| Formula | Case | Functional | Remark | Shortest Ta–Se separation, defect charge +2 [angstrom] | Displacement of Ta from the lattice site in charge state +2 [angstrom] | Shortest Ta–Se separation, defect charge +1 [angstrom] | Displacement of Ta from the lattice site in charge state +1 [angstrom] | Shortest Ta–Se separation, defect charge -1 [angstrom] | Displacement of Ta from the lattice site in charge state -1 [angstrom] |
|---|---|---|---|---|---|---|---|---|---|
| monoclinic arsenic triselenide | Ta substitutional on As, 4e Wyckoff site, 3 Se neighbours, mean distance 2.42 Å | r2SCAN+rVV10 | this charge state isn't settled | 2.36 | 0.68 | 2.40 | 0.60 | 2.41 | 0.96 |